Computed values

r²SCAN gives Ag2CaBa2 [P4/mbm] a dip position in the reflection spectrum of 460 nm and a R_min at the reflectivity dip of 41 %.

r²SCAN predicts that Ru4Ca3Ge4 [I-43m] has a dip position in the reflection spectrum of 480 nm and a R_min at the reflectivity dip of 33 %.

r²SCAN predicts that Al2ZnSc [P4/mmm] has a dip position in the reflection spectrum of 700 nm and a R_min at the reflectivity dip of 51 %.

r²SCAN gives Ta3Nb13 [Amm2] a dip position in the reflection spectrum of 590 nm and a R_min at the reflectivity dip of 50 %.